crystal; symmetry; case; functional; remark; isotropic ²⁷Al HFCC [MHz]; ²⁷Al anisotropic hyperfine constant b (A∥ = a + 2b) [MHz]
α-Al2O3; R-3c; Ga on Al's site next to Zn on Al's site, charge 0, spin 1/2, about C1 symmetry, nucleus: Al with 6 O at 1.83 to 1.98 Å, 1.88 Å from the atom with the most spin; PBEsol on HSE06 geometries; "HSE06, which gave the structure, may spread the hole too far; the isotropic part lacks core polarization"; -13.3; 0.81
aluminium nitride; -; Tc_Al, charge +1, spin 1/2, about Cs symmetry, nucleus: Al with 4 N at 1.86 to 1.95 Å, 2.93 Å from the atom with the most spin; r2SCAN on HSE06 geometries; the isotropic part lacks core polarization; 31.9; 2.39